DFT results

A film with its surfaces parallel to the (112̄0) planes of LaLu (about 11 Å thick, with Sc for the outermost La) was studied in PBEsol, where its mean distance to the nearest neighbour equals 3.338 Å, its height between the outermost atoms equals 8.473 Å and its distance from a replaced site to the nearest atom of the rest of the film equals 3.281 Å.